{"formula": "charge-neutral SV centre in cubic (3C) SiC subjected to (−1, 0, +1)% strain", "xc": "VASP (PBE)", "zero-field splitting D [MHz]": 1670, "E (ZFS) [MHz]": 27.0}
{"formula": "NV⁻ center in diamond with three Si atoms at cap sites under (+0.3, +0.3, 0)% strain", "xc": "Our DFT code (PBE, 216 sites)", "zero-field splitting D [MHz]": 1865, "E (ZFS) [MHz]": 1.73, "a_iso(¹³C) at C1 [MHz]": 102, "¹³C hyperfine dipole–dipole term b at the C1 position [MHz]": 26.2}
{"formula": "neutral VV center in 3C-SiC with a back Sn atom under (−2, +0.2, −2)% strain", "xc": "Our DFT code (PBE, 216 sites)", "zero-field splitting D [MHz]": 1023, "E (ZFS) [MHz]": 31.3, "a_iso(¹³C) at C1 [MHz]": 90.6, "¹³C hyperfine dipole–dipole term b at the C1 position [MHz]": 18.4}